{"formula": "c-In2O3", "case": "Al at the In position, charge 0, S6 symmetry, atom: the defect's Al, with 6 O as neighbours", "xc": "r2SCAN", "Einstein frequency along the stiffest axis (all other atoms fixed) [cm⁻¹]": 370, "Einstein wavenumber along the intermediate principal axis (all other atoms fixed) [cm⁻¹]": 367, "single-atom vibrational frequency in the softest direction with all other atoms frozen [cm⁻¹]": 321}
{"formula": "the reaction Ir(acac)(CO)2* → Ir(acac)(CO)* + CO* on Ir(111) precovered with 5.0 C2H5 per nm²", "case": "1.61 nm² cell, acac: acetylacetonate", "xc": "RPBE//rev-vdW-DF2", "apparent activation energy relative to the gas-phase reactant [eV]": 1.99, "transition-state energy relative to that on the clean surface, both referenced to the gas phase [eV]": 2.17}
{"formula": "reaction Al(N(CH3)2)I* → Al(N(CH3)2)* + I* on Al/Cu-terminated η2-CuAl(001) (axes b < c < a)", "xc": "rev-vdW-DF2", "dTS(Al-I), breaking bond [Å]": 3.24, "abs(ν_imag) at the TS, rigid slab [cm⁻¹]": 39, "q_Bader(ads) at the TS [e]": -0.92, "zero-point energy correction to the forward activation energy [eV]": -0.02}
{"formula": "amorphous In-Ga oxide (In:Ga = 3:1)", "case": "In atom (bonded to 6 O at 2.10 to 2.46 Å), defect-free, quenched sample 5", "xc": "r2SCAN", "remark": "such values missed their lab check, which had only other elements; a learned potential made the glass; the sign means little, as η is near 1", "C_Q(¹¹⁵In) [MHz]": 198, "quadrupolar asymmetry parameter ηQ": 0.95}
{"formula": "gas-phase DEA channel NbCl5(C2H4) + e⁻ → NbCl5⁻ + C2H4", "xc": "PBE0-D3(BJ)//ωB97X-D3(BJ)", "remark": "not checked against measurements", "minimum energy thermochemically required for the reaction at 0 K [eV]": -2.90}
{"formula": "N vacancy with added H and F near the interface of Al2O3 on GaN(0001)", "case": "distance from interface 1 1.5 Å, within GaN, (0001) Ga-face in contact with Al2O3", "xc": "r2SCAN", "remark": "one site in one model; the defect moves or rebonds away from this site; includes a wider rearrangement of the stack; not checked against measurements", "ΔEb (positive if bound) vs. free H and F atoms, charge +1 in both initial and final states [eV]": 6.16, "binding energy (positive if bound) relative to a free H atom and a free F atom (Fermi level at the CBM of GaN) [eV]": 6.51}
{"formula": "amorphous indium gallium oxide with an atomic In:Ga ratio of 1:5", "case": "In atom (neighbours O at 2.03, 2.13, 2.21, 2.24, 2.36 and 2.43 Å; nearest metal Ga at 3.07 Å), sample 8, generated by quenching, no defect introduced", "xc": "r2SCAN", "remark": "not checked against measurements; a learned potential made the glass", "initial-state In 1s binding energy relative to the average for indium in the defect-free film [eV]": 0.32}
{"formula": "Pca2_1 ZrO2 (100) slab in vacuum (6 cation layers)", "case": "c as the polar axis, adsorbate-free 1×2 supercell of area 51 Å² containing 1 Be_Zr and 1 V_O, dopants in the second cation layer from the surface", "xc": "r²SCAN+rVV10", "remark": "not checked against measurements", "average bond-vector distortion on doping, cation layer 1 counted from the dopant side [Å]": 0.67, "average bond-vector distortion on doping, cation layer 2 counted from the dopant side [Å]": 0.59, "average bond-vector distortion on doping, cation layer 3 counted from the dopant side [Å]": 0.09, "average bond-vector distortion on doping, cation layer 4 counted from the dopant side [Å]": 0.03, "average bond-vector distortion on doping, cation layer 5 counted from the dopant side [Å]": 0.01, "average bond-vector distortion on doping, cation layer 6 counted from the dopant side [Å]": 0.01}
{"formula": "hexagonal SiC", "sg": "P63mc, hexagonal", "case": "C PKA, 4H polytype, PKA on one of the inequivalent sites with 4 Si nearest neighbors, 192-atom supercell at 0 K, recoil along [0.45 0.55 -1 0.12], 26° from the direction to a bonded neighbor, impact parameter 0.8 Å with the C atom 3.0 Å ahead, single trajectory at a PKA energy of 51.4 eV", "xc": "PBEsol on r²SCAN geometries", "remark": "not checked against measurements", "highest potential energy of any trajectory frame, referenced to the ideal crystal [eV]": 37.90}
{"formula": "an extra Ru atom in amorphous ZrSiO4", "case": "Fermi level at mid-gap", "xc": "DD-PBE0 on r²SCAN geometries", "remark": "not checked against measurements; a learned potential made the glass", "stable charge state q [e]": 2}
{"formula": "a free-standing (-111) film of 6 cation layers cut from monoclinic (P21/c) ZrO2", "case": "bare, doped with 1 Hf for Zr per 44 Å² cell, dopants in the second cation layer", "xc": "r²SCAN on r²SCAN+rVV10 geometries", "remark": "the same calculation in r2SCAN+rVV10 missed its lab check", "segregation energy from the film's middle (negative if favorable) [eV per Hf]": -0.001}
{"formula": "(001)-(2×1) surface of Ge, clean away from the reaction site", "case": "reaction Cl* + H* → HCl(g) (recombinative desorption) at facing atoms of two dimer rows (Ge-Cl and Ge-H), 2.56 nm² slab cell", "xc": "r²SCAN+rVV10", "transition-state interatomic distance of the Cl–H bond made in the reaction [Å]": 1.53, "R(Ge-H) in the transition-state geometry, bond broken [Å]": 1.91, "R(Ge-Cl) in the transition-state geometry, bond broken [Å]": 2.73, "lower bound on the size of the imaginary frequency along the reaction coordinate at the TS [cm⁻¹]": 411}
{"formula": "cubic BN", "sg": "F-43m, cubic", "case": "B PKA, PKA coordinated by 4 N, 184-atom supercell, 0 K, recoil about 3° off [100] and 53° from the direction to a bonded neighbor, impact parameter 0.2 Å with the B atom 3.6 Å ahead, single trajectory, PKA energy 35.7 eV", "xc": "RPBE on r²SCAN geometries", "remark": "not checked against measurements", "stored energy of the relaxed damage [eV]": 15.45}
{"formula": "gas-phase reaction MoOF4 + Si(NH2)4 → Mo(NHSi(NH2)3)(OH)F4", "case": "second reactant: a molecular model of an amino group; surface modeled: silicon nitride", "xc": "ωB97X-D3(BJ)", "remark": "the new group bends back onto the metal, which a surface may not allow; a species has a lower, rearranged form", "298 K reaction entropy at 1 bar [J/(mol K)]": -180.0, "reaction zero-point energy change ΔE_ZPE [kJ mol⁻¹]": 11.7}
{"formula": "alpha-quartz GeO2", "sg": "P3121", "case": "Y on Ge's site next to interstitial H, charge 0, C1 symmetry", "xc": "PBEsol at r²SCAN's lattice", "length of the H–O bond at the defect center in a supercell of 72 lattice sites with single-k-point sampling [Å]": 1.009, "hydrogen–oxygen contact distance to the closest acceptor in front of the defect's H (supercell of 72 sites, single-k-point sampling) [Å]": 1.812}
{"formula": "F⁻-induced cleavage of the Si-C bond of SiF3-CH2OH in water (cluster model of an as-deposited or plasma-treated low-k film)", "case": "3 added explicit waters, c(etchant) = 1 mol/L, along the associative path", "xc": "ωB97M-V/SMD//B3LYP-D4", "remark": "this method missed its lab check", "ΔE‡_elec(gas) contribution to ΔG‡ (25 °C) [kJ mol⁻¹]": 155.8, "implicit-solvent correction to the activation free energy at 25 °C [kJ mol⁻¹]": -29.3, "ΔZPE term of the free-energy barrier ΔG‡ at 25 °C [kJ mol⁻¹]": -7.7, "thermal enthalpy term ΔH‡_therm of the Gibbs energy of activation at 25 °C [kJ mol⁻¹]": -4.8, "activation entropy term −TΔS‡ at 25 °C [kJ mol⁻¹]": 10.9}
{"formula": "underdense amorphous InGaZnO4 of density 4.75 g/cm³", "case": "O atom (neighbours Zn at 1.89 Å (which has 4 O), Zn at 2.01 Å (4 O), In at 2.07 Å (5 O)), quenched structure 7, no defects, broadening of 1 eV, energy axis shifted so the ZnO peak matches experiment", "xc": "LAK with a full core hole on r²SCAN geometries", "remark": "not checked against measurements; a learned potential made the glass", "oxygen K-edge photoabsorption cross section at peak 1 of 2 [Mb]": 0.90, "O K-edge absorption cross section at the 2nd of 2 peaks [Mb]": 0.53}
{"formula": "Ti5Si3 thermal ALD with alternating Ti(C6H6)2 and SiH3CH3 pulses, Ti(C6H6)2 first, on Ti5Si3(0001) with mixed Si–Ti termination", "case": "doses: 10 Pa for 2 s then 100 Pa for 10 s, with 5 s purges", "xc": "a mean-field microkinetic model on optB88-vdW//rev-vdW-DF2 (worse than guessing on published processes)", "remark": "this model missed its lab check; growth from the precursor alone may be false; the model has no sink for the precursor's carbon, so any that stays limits growth; no growth of Ti5Si3, with solid TiC favoured; that may be false, as this functional puts deposition too far uphill; not yet steady", "net Si loading per cycle at T = 200 °C [atoms/nm²]": 0.0062, "net Ti loading per cycle at T = 200 °C [atoms/nm²]": 0.00}
{"formula": "H3PO4 attack on a GeH2(OH)-SeGeH3 cluster representing GeSe with Ge–Se bond rupture in aqueous medium", "case": "with 3 extra water molecules treated explicitly, 1 mol L⁻¹ etchant, direct pathway involving no adduct", "xc": "PBE0-D3(BJ)/SMD//B3LYP-D4", "remark": "this method missed its lab check; no saddle was found, so a constrained structure stands in for it", "activation free energy with respect to the isolated reactants at 25 °C (Ge–O formation with Ge–Se scission) [kJ mol⁻¹]": 77.5}
{"formula": "surface reaction SiHCl3* → SiHCl2* + Cl* over CoSi(100) (Co/Si termination) at an iPr-amd coverage of 1.3 per nm²", "case": "1.56 nm² cell, iPr-amd: N,N'-diisopropylacetamidinate", "xc": "harmonic transition-state theory on RPBE//rev-vdW-DF2", "remark": "the saddle is mainly another motion than the bond's breaking", "lg(k_rev/s⁻¹) at 300 °C, site-normalised, unit coverages": -2.0}
{"formula": "trigonal vanadium nitride V2N", "sg": "P-31m, trigonal", "case": "Ge at the vanadium position", "xc": "PBEsol on r²SCAN geometries", "remark": "not checked against measurements", "dissolution energy of Ge with elemental bulk Ge and V as reference states [eV]": 3.35}
{"formula": "a-Al2O3 on a-InGaZnO4", "case": "In atom (bonded to 5 O at 2.04 to 2.43 Å; 3.5 Å from the defect's centre; 0.5 Å into the amorphous InGaZnO4 from the interface) at an O vacancy with added S (charge +6; 0.9 Å into the amorphous InGaZnO4 from the interface) in a stack", "xc": "HSE06 ΔSCF", "remark": "atoms' shifts narrowly missed their lab check; one small model of the interface; includes a wider rearrangement of the stack; an unsure alignment; atoms move off their sites", "In 3d CLS vs. the same atom with the defect absent [eV]": 0.68}
{"formula": "shorted capacitor of wurtzite Al0.67Sc0.33N (0001) on Ti-ended TiN(111) and under W(110)", "case": "8 cation planes thick, ordered alloy with zigzag chains of the rarer cation, rock-salt TiN and bcc W strained to fit the film, abrupt single-domain model, polarized away from the top interface, planes counted from the interface that the polarization points away from", "xc": "r²SCAN+rVV10", "remark": "not checked against measurements; the bottom electrode is strained by up to 5.6%", "mean Bader charge per cation in cation plane 1 [e]": 2.18, "mean Bader charge per cation in cation plane 2 [e]": 2.22, "mean Bader charge per cation in cation plane 3 [e]": 2.22, "mean Bader charge per cation in cation plane 4 [e]": 2.22, "mean Bader charge per cation in cation plane 5 [e]": 2.22, "mean Bader charge per cation in cation plane 6 [e]": 2.22}
{"formula": "hexagonal aluminum nitride AlN", "sg": "P63mc, hexagonal", "case": "(10-10) cleavage through a layer of interstitial Ni, wurtzite phase, Ni areal density 1.62 nm⁻², i.e. 1 per 4 in-plane primitive cells, no net charge, cleavage between atomic layers separated by 1.79 Å, mixed Al/N termination on each side", "xc": "r2SCAN", "largest local moment μ_max in the unrelaxed, widely separated halves [μ_B]": 0.25}